{"formula": "Ba2IrO4", "sg": "I4/mmm, #139", "case": "Cd substituting for Ir (CdIr), 1 out of 5", "xc": "hybrid DFT (HSE06)", "density of states N(E) averaged over approximately E_F ± 0.4 eV [states/eV per atom]": 0.286}
{"formula": "Mg3Cd5Si4", "sg": "P-43m", "xc": "DFT (PBEsol)", "density of states N(E) averaged over approximately E_F ± 0.4 eV [states/eV per atom]": 0.159, "energy relative to the composition-weighted average of Mg2Si and Cd2Si in their Fm-3m forms [meV per atom]": -26.05, "Hill-averaged shear modulus G_H [GPa]": 32.09, "Hill-averaged Young's modulus [GPa]": 82.64, "max. Γ phonon freq. (computed cell) [cm⁻¹]": 291.8, "Poisson's ratio (Voigt–Reuss–Hill average)": 0.287}
{"formula": "B6C", "sg": "R-3m, #166", "xc": "hybrid DFT (HSE06)", "density of states N(E) averaged over approximately E_F ± 0.4 eV [states/eV per atom]": 0.083}
{"formula": "MnCo3Ga2", "sg": "P-3m1, #164", "case": "neutral Co-on-Ga antisite (CoGa) (site 1 of 3), 36-atom host supercell", "xc": "SOGGA", "density of states N(E) averaged over approximately E_F ± 0.4 eV [states/eV per atom]": 0.767, "spin polarization around the Fermi energy [%]": 10.13, "total spin moment per cell [μ_B]": 31.88, "maximum local spin moment [μ_B]": 2.900}
{"formula": "HfTaNb6", "sg": "Amm2, #38", "xc": "HISS", "density of states N(E) averaged over approximately E_F ± 0.4 eV [states/eV per atom]": 0.971}
{"formula": "TiHf4NbC6", "sg": "P3m1, #156", "xc": "AM05", "density of states N(E) averaged over approximately E_F ± 0.4 eV [states/eV per atom]": 0.212}
{"formula": "Mg15AgSi8", "sg": "Cm", "xc": "r2SCAN+rVV10", "density of states N(E) averaged over approximately E_F ± 0.4 eV [states/eV per atom]": 0.217}
{"formula": "Ir2Al3", "sg": "P-3m1, #164", "case": "neutral Ir vacancy defect (VIr), 45-atom host supercell", "xc": "hybrid DFT (HSE06)", "density of states N(E) averaged over approximately E_F ± 0.4 eV [states/eV per atom]": 0.392}
{"formula": "Ti17Sn", "sg": "Cmme, #67", "case": "far configuration", "xc": "DFT (LDA)", "density of states N(E) averaged over approximately E_F ± 0.4 eV [states/eV per atom]": 1.188}
{"formula": "AlB3N3As", "sg": "Pm, #6", "case": "neutral N vacancy defect (VN) (site 2 of 3), 32-atom host supercell", "xc": "DFT (r2SCAN)", "density of states N(E) averaged over approximately E_F ± 0.4 eV [states/eV per atom]": 0.089}
{"formula": "A15 V3Pt", "sg": "Pm-3n, #223", "case": "Fe substituting for vanadium (Fe_V), 1 out of 24", "xc": "OFR2", "density of states N(E) averaged over approximately E_F ± 0.4 eV [states/eV per atom]": 1.152, "spin polarization around the Fermi energy [%]": -0.08, "total spin moment per cell [μ_B]": 3.165, "maximum local spin moment [μ_B]": 2.075}
{"formula": "CrPtPd6", "sg": "P4/mmm, #123", "case": "Au substituting for Pt (AuPt), 1 out of 4", "xc": "vdW-DF-C09", "density of states N(E) averaged over approximately E_F ± 0.4 eV [states/eV per atom]": 1.386, "spin polarization around the Fermi energy [%]": 31.33, "maximum local spin moment [μ_B]": 2.873}
{"formula": "Ti2NbPd", "sg": "P4/mmm, #123", "case": "neutral Nb vacancy defect (VNb), 32-atom host supercell", "xc": "DFT (r2SCAN)", "density of states N(E) averaged over approximately E_F ± 0.4 eV [states/eV per atom]": 1.039}
{"formula": "Sc7As2Te2", "sg": "Imm2, #44", "xc": "DFT (r2SCAN)", "remark": "doubtful: the average over energy may be far from the value at the Fermi level itself, and can even change the other way", "density of states N(E) averaged over approximately E_F ± 0.4 eV [states/eV per atom]": 0.864}
{"formula": "ZnAl", "sg": "P4/nmm, #129", "case": "neutral Al vacancy defect (VAl), 32-atom host supercell", "xc": "optB88-vdW", "remark": "doubtful", "density of states N(E) averaged over approximately E_F ± 0.4 eV [states/eV per atom]": 0.351}
{"formula": "Cr4InAlC2", "sg": "P-6m2, #187", "case": "neutral Cr-on-In antisite (CrIn), 32-atom host supercell", "xc": "rMS-RPBEl", "remark": "doubtful", "density of states N(E) averaged over approximately E_F ± 0.4 eV [states/eV per atom]": 0.681, "spin polarization around the Fermi energy [%]": 11.40, "total spin moment per cell [μ_B]": 5.002, "maximum local spin moment [μ_B]": 3.323}
{"formula": "dihafnium silicide", "sg": "I4/mcm, #140", "case": "In substituting for Si (InSi), 1 out of 8", "xc": "DFT (PBEsol)", "density of states N(E) averaged over approximately E_F ± 0.4 eV [states/eV per atom]": 0.548}
{"formula": "Hf5TiN6", "sg": "P2/m", "case": "neutral Hf vacancy (site 3 of 3), 24-atom cell", "xc": "DFT (r2SCAN)", "density of states N(E) averaged over approximately E_F ± 0.4 eV [states/eV per atom]": 0.289}
{"formula": "Cr2Pd9Sb", "sg": "P4/mmm", "case": "neutral Pd vacancy (site 1 of 4), 24-atom cell", "xc": "DFT (PBEsol)", "density of states N(E) averaged over approximately E_F ± 0.4 eV [states/eV per atom]": 0.956, "spin polarization around the Fermi energy [%]": 49.62, "total spin moment per cell [μ_B]": 12.26, "maximum local spin moment [μ_B]": 3.007}
{"formula": "BaRhAl6", "sg": "P4/mmm, #123", "case": "Tl substituting for Al (TlAl) (next to 5 Al), 1 out of 24", "xc": "DFT (LDA)", "density of states N(E) averaged over approximately E_F ± 0.4 eV [states/eV per atom]": 0.383}
{"formula": "La2InGe2", "sg": "P4/mbm, #127", "xc": "hybrid DFT (HSE06)", "density of states N(E) averaged over approximately E_F ± 0.4 eV [states/eV per atom]": 0.382}
{"formula": "MgNi2P2", "sg": "I4/mmm, #139", "case": "Co substituting for Ni (CoNi), 1 out of 10", "xc": "hybrid DFT (HSE06)", "density of states N(E) averaged over approximately E_F ± 0.4 eV [states/eV per atom]": 0.318}
{"formula": "TaNiCuZn", "sg": "F-43m", "xc": "hybrid DFT (HSE06)", "density of states N(E) averaged over approximately E_F ± 0.4 eV [states/eV per atom]": 0.308}
{"formula": "Sc2Hf3Zr3N8", "sg": "Fmmm, #69", "xc": "DFT (r2SCAN)", "density of states N(E) averaged over approximately E_F ± 0.4 eV [states/eV per atom]": 0.285, "energy relative to the composition-weighted average of ScZr3N4 and ScHf3N4 in their Pm-3m forms [meV per atom]": -1.310}